Computed values

Compound & Space group & Case & Method & Remark & Result \\
\hline
cubic strontium titanate & Pm$\bar{3}$m & interstitial tungsten atom & HSE06 & a lower state may be missing; spin-orbit coupling matters here, and is left out; less sure for a partly filled d or f shell; the host's gap is unsure; this method missed its lab check & (5+/4+) level relative to the valence band maximum 2.80 eV; (5+/4+) level's depth below the conduction band minimum 0.53 eV; (4+/1+) level relative to the valence band maximum 3.04 eV; (4+/1+) level's depth below the conduction band minimum 0.29 eV; (1+/0) level relative to the valence band maximum 3.29 eV; (1+/0) level's depth below the conduction band minimum 0.04 eV \\
gas-phase ion-pair formation e⁻ + SnH(NMe2)2 → Sn(NMe2)2⁺ + H⁻ + e⁻ & - & - & B2GP-PLYP-D3(BJ)//ωB97X-D3(BJ) & not checked against measurements & minimum energy thermochemically required for the reaction at 0 K 7.58 eV \\